Calculated properties

crystal	symmetry	case	method	result
GaAl2P3	Imm2, No. 44	temperature: 300, grain: 20	r²SCAN	lattice thermal conductivity κL in the c direction at 300 K from the phonon BTE with the r2SCAN functional 41.18 W m-1 K-1
Sc3MgAg4	P4/mmm, No. 123	-	r²SCAN	E_form -0.25 eV per atom